First-principles data

compound; space group; case; theory; remark; result
wurtzite Al0.67Sc0.33N with Y on 16.7% of the cation sites; -; (0001) film at +2% biaxial strain, one quasi-random Al24Sc16Y8N48 cell; r2SCAN+rVV10; -; "mean Born effective charge of Al, ⊥ c 2.70 e; mean Z*33 of Al (3 ∥ c) 2.80 e; mean Born effective charge of Sc, ⊥ c 3.01 e; mean Z*33 of Sc (3 ∥ c) 3.39 e; mean Born effective charge of Y, ⊥ c 3.19 e; mean Z*33 of Y (3 ∥ c) 3.52 e"
a-In-Ga-O (In:Ga = 1:2) containing an O_i defect; -; site optimized at q = 0 to a peroxide unit, with Ga neighbors 1.90 and 2.05 Å from one O and 1.97 and 2.01 Å from the other; r2SCAN meta-GGA; "a learned potential made the glass; not checked against measurements, and a related check on crystals missed; the RPA puts such levels lower in energy; one site in one model; includes a lasting rearrangement of the glass"; (0/2-) charge transition level below the CBM 1.13 eV
the reaction Mo(NH3)(CO)4* → Mo(NH3)(CO)3* + CO* on Mo/N-terminated β-Mo2N(001); -; -; RPBE//rev-vdW-DF2; only an estimate, as no saddle converged; transition-state energy relative to the adsorbed reactant 0.30 eV
HfO2 in the amorphous state; -; reaction Hf-O + H2 → Hf-H + H-O of one molecule with one Hf-O bond, at one 2.17 Å bond picked as typical, with the attacked Hf bonded to 7 O, and the leaving O to 4 Hf at angles of 101°, 106° and 130° to the bond, at the transition state; r2SCAN+rVV10; "a learned potential made the glass; the attacked bond doesn't fully break"; "leaving-group distance d(Hf–O_lg) at the attacked Hf 2.15 Å; distance between the attacked Hf and the attacking H of the molecule 1.92 Å; distance between the attacking H of the molecule and the transferred H 1.54 Å; distance between the leaving O and the transferred H 1.01 Å"
copper; Fm-3m, cubic; cleavage through a sheet of In on Cu sites in the (111) plane, In at the cleaved surface after relaxation, In areal density 4.52 nm⁻², i.e. 1 per 4 in-plane primitive cells, uncharged cell, interlayer spacing 2.06 Å at the cut; r2SCAN meta-GGA; -; WF (of the face with In) 4.41 eV
gaseous AlC6H16N in the saturated vapor over solid Al2(NiPr2)2H4; -; C2/c molecular crystal with 2 formula units in the primitive unit cell; PBE0-D4//rev-vdW-DF2; "the same calculation in rev-vdW-DF2 missed its lab check on differences between like compounds; melting and decomposition are ignored; this method overstates metal-organics' vapor pressures, on average over tenfold; a very soft mode may overstate the entropy and pressure"; gas-phase mole fraction at the 1 Torr saturation temperature 4.2e-07
N-N bond scission in adsorbed N2 to give 2 N* on Ru(10-15); -; -; RPBE//rev-vdW-DF2; not checked against measurements; reaction energy with each species adsorbed separately -1.33 eV
amorphous SiO2 surface carrying 4.1 × 10¹⁴ OH/cm²; -; "band of the symmetric Si-Cl stretch of Cl bonded to Si (mixed with the skeletal bend at Si bonded to C, two Cl and O; one mode per cell) at the reacting site after the step O-H* + Si(nPr)Cl3 → O-Si(nPr)Cl2* + HCl, simulation cell of 1.5 nm²"; DFT (PBEsol); "not checked against measurements; one small patch, and a learned potential made the glass; the product may have lower forms; less sure, as it couples to atoms that were held"; IR intensity per cell from the dynamic dipole normal to the surface 6.2 km/mol